Simulation summary

formula	system	functional	remark	Franck–Condon shift dFC in charge state -1, from the geometry of charge state -2 [eV]	S (q = -1, from the q = -2 geometry)	ħω_eff, charge state q = -1, along the -1/-2 configuration coordinate [meV]	Franck–Condon shift dFC in charge state -2, from the geometry of charge state -1 [eV]	S (q = -2, from the q = -1 geometry)	ħω_eff, charge state q = -2, along the -1/-2 configuration coordinate [meV]
Si-I	Ga_Si–Ga_Si, spin-polarized, total moment 1 μB at charge state -1 and 0 μB at charge state -2	hybrid DFT (HSE06)	the pair isn't bound at some charges; such values missed their lab check	0.20	8.7	23	0.24	8.2	29
sinoite (Si2N2O)	point defect Cr_Si, spin-polarized, total moment 3 μB at charge state -1 and 4 μB at charge state -2	hybrid DFT (HSE06)	such values missed their lab check	1.01	17	50	0.96	18	45